HfZr$_2$Pd$_4$As$_4$ [Pm], +1.5% uniaxial strain along [001] | PET-MAD-S 1.6 (machine-learned potential) | elastic strain energy 1.789 meV per atom | uniaxial stress (+ tensile, − compressive) 2.016 GPa
A15 V3Pt [Pm-3n], -1% biaxial strain in the (001) plane | MEAM (force field) | elastic strain energy 2.859 meV per atom | mean in-plane stress σ$_∥$ (positive = tensile) -3.320 GPa